{"compound": "low-density amorphous structure of InGaZnO4 at 5.53 grams per cubic centimetre", "system": "Zn atom (bonded to 4 O; 3.58 Å from the defect) at interstitial H (charge -1; as a hydroxyl; nearest metals Zn at 2.5 Å, Zn at 2.5 Å, In at 2.6 Å, Ga at 2.7 Å and Ga at 2.9 Å)", "method": "DFT-r2SCAN", "remark": "such values missed their lab check; a learned potential made the glass; metals trap two of the electrons, and in HSE06 such forms are almost never as stable as charge +1; the sign means little, as η is near 1", "⁶⁷Zn C_Q [MHz]": 18.0, "electric-field-gradient (EFG) asymmetry η": 0.99}
{"compound": "amorphous In-Ga-Zn oxide (In:Ga:Zn = 2:1:2)", "system": "Zn atom (neighbours O at 1.93, 2.03, 2.05 and 2.14 Å; H at 1.79 Å; nearest metal Zn at 2.88 Å; 1.79 Å from the defect) at interstitial H (charge -1; as H on metal; nearest metals Zn at 1.8 Å, In at 1.8 Å, Zn at 3.0 Å, Ga at 3.0 Å and In at 3.0 Å)", "method": "DFT-r2SCAN", "remark": "such values missed their lab check; a learned potential made the glass; usually not the lowest form at this charge; includes a lasting rearrangement of the glass", "⁶⁷Zn C_Q [MHz]": 19.4, "electric-field-gradient (EFG) asymmetry η": 0.80}
{"compound": "a-InGaZnO (In:Ga:Zn = 1:1:4)", "system": "Zn atom (bonded to 4 O at 1.93 to 2.14 Å), melt-quench model no. 1, without defects", "method": "HSE06 on r²SCAN geometries", "remark": "such values missed their lab check; a learned potential made the glass", "⁶⁷Zn C_Q [MHz]": 33.5}
{"compound": "a-InGaZnO (In:Ga:Zn = 2:1:1)", "system": "Zn atom (bonded to 4 O; 3.27 Å from the defect) at an O vacancy holding one H (charge -1; as H on metal; the missing O was bonded to 1 In and 2 Ga; nearest metals Ga at 1.9 Å, In at 2.0 Å, Ga at 2.7 Å, Zn at 3.1 Å and Zn at 3.3 Å)", "method": "LAK on r²SCAN geometries", "remark": "such values missed their lab check; a learned potential made the glass; it may ionize in a larger cell; metals trap two of the electrons, and in HSE06 such forms are almost never as stable as charge +1", "⁶⁷Zn C_Q [MHz]": -30.5}
{"compound": "a-InGaZnO (In:Ga:Zn = 5:1:6)", "system": "Zn atom (bonded to 3 O; to 4 O without the defect; 3.39 Å from the defect) at an O vacancy holding one H (charge -1; as H on metal; the missing O was bonded to 1 In, 1 Ga and 2 Zn; nearest metals Zn at 1.9 Å, Ga at 1.9 Å, In at 2.2 Å, Zn at 2.3 Å and Zn at 3.4 Å)", "method": "DFT-r2SCAN", "remark": "such values missed their lab check; a learned potential made the glass; it may ionize in a larger cell; metals trap two of the electrons, and in HSE06 such forms are almost never as stable as charge +1", "⁶⁷Zn C_Q [MHz]": 12.0, "electric-field-gradient (EFG) asymmetry η": 0.72}
{"compound": "a-InGaZnO (In:Ga:Zn = 1:1:2)", "system": "Zn atom (bonded to 4 O; to 5 O without the defect; 2.27 Å from the defect) at an O vacancy (charge 0; the missing O was bonded to 1 In and 3 Zn; nearest metals In at 1.6 Å, Zn at 1.8 Å, Zn at 2.3 Å, Zn at 2.4 Å and Ga at 3.6 Å)", "method": "HSE06 on r²SCAN geometries", "remark": "such values missed their lab check; a learned potential made the glass", "⁶⁷Zn C_Q [MHz]": 23.0}
{"compound": "indium zinc oxide (amorphous, 1 In per 1 Zn)", "system": "Zn atom (bonded to 4 O at 1.91 to 2.06 Å), melt-quench model no. 3, without defects", "method": "r²SCAN with semicore states", "remark": "such values missed their lab check; a learned potential made the glass", "⁶⁷Zn C_Q [MHz]": -17.8}
{"compound": "amorphous In-Ga-Zn oxide (In:Ga:Zn = 1:2:1)", "system": "Zn atom (bonded to 4 O at 1.93 to 2.10 Å), defect-free, quenched sample 2", "method": "HSE06 on r²SCAN geometries", "remark": "such values missed their lab check; a learned potential made the glass; the sign means little, as η is near 1", "⁶⁷Zn C_Q [MHz]": 10.5}